Computed values

Calculations on yttrium magnesium zirconium oxide (Y2MgZrO6) in P21/c with PBE (remark: doubtful) yield a conduction-band effective mass of 1.26 m_e.
Calculations on InGaSbAs in P3m1 with LDA yield a heat of formation of -0.1 eV/atom.
Calculations on Ru4Ge3Si in R3 with rev-vdW-DF2 (remark: doubtful: it includes the strain energy of another functional's geometry) yield a heat of formation of -0.2 eV/atom.
Calculations on Sr2PbSnO6 in P4/mmm (at 4 GPa) with LDA yield an a-axis length of 5.762 Å, a unit-cell edge length c of 4.075 Å, a ρ of 7.329 g/cc, a ⟨d_NN⟩ of 2.184 Å and an average nearest-neighbor distance at the 6-coordinate Pb site of 2.067 Å.